Computed values

crystal	system	method	remark	min. E_seg, E(most stable segregation site) − E(most stable site in bulk Rh) [eV]
Ti impurity at the fcc Rh Σ9 (221)[1-10] symmetric tilt GB	1.15 solute atoms per nm²	PBEsol	the same calculation in r2SCAN missed its lab check	-0.18